Computed values

Within ωB97M-V//ωB97X-D3(BJ), the gas-phase dissociation GeCl2(NMe2)⁻ → GeCl(NMe2) + Cl⁻ (remark: not checked against measurements) is found to have a D(0 K) of 1.45 eV.
the fragmentation of gas-phase WF₄(NH₂)⁺ to NH₂⁺ and neutral WF₄ was studied in ωB97M-V//ωB97X-D3(BJ) (remark: not checked against measurements), where its D(0 K) equals 6.07 eV.